DFT-r2SCAN gives MoNiP$_{2}$ (Pnma) a worst-axis ρ$_{0λ}$ of 40.1 ×10⁻¹⁶ Ω m². DFT-r2SCAN gives SrRhGe2 (Cmcm) a worst-axis ρ$_{0λ}$ of 28.6 ×10⁻¹⁶ Ω m².